{"formula": "tetragonal Mn2ZnGe2O7", "sg": "P-421m, tetragonal", "xc": "PBE+U", "cell length a [Å]": 7.922, "c-axis length [Å]": 5.102}
{"formula": "tetragonal LaSc2S4Br", "sg": "P4/mmm, tetragonal", "case": "+3% shear strain between [001] and [100]", "xc": "DFT (PBE)", "m_h* (harmonic average over directions) [m0]": 0.566, "E_strain [meV atom⁻¹]": 0.556, "shear stress σ_s [GPa]": 0.195}
{"formula": "monoclinic In4Al2P3Sb3", "sg": "Cm, monoclinic", "xc": "DFT (r2SCAN)", "E_f [eV atom⁻¹]": -0.28}
{"formula": "rhombohedral Ta5W2C7", "sg": "R-3m, rhombohedral", "xc": "DFT (r2SCAN)", "V/N [Å3/atom]": 10.9}
{"formula": "monoclinic TaNb3O8", "sg": "P2/m, monoclinic", "xc": "DFT (PBE)", "density of states within about 0.4 eV of the Fermi energy [states/eV per atom]": 0.606}
{"formula": "trigonal ZrSSe", "sg": "P3m1, trigonal", "xc": "PBE+D3(BJ)", "elastic modulus C33 [GPa]": 47.41, "elastic modulus C44 [GPa]": 13.55}
{"formula": "ZrNbF6", "sg": "Fm-3m", "xc": "PW91", "V/N [Å3/atom]": 18.2}
{"formula": "TiTa2W3", "sg": "P2/m", "case": "+2.4% biaxial strain in the (100) plane, other dimensions held", "xc": "DFT (r2SCAN)", "density of states within about 0.2 eV of the Fermi energy [states/eV per atom]": 0.931, "E_strain [meV atom⁻¹]": 29.92, "⟨σ_∥⟩ (tension positive) [GPa]": 11.56}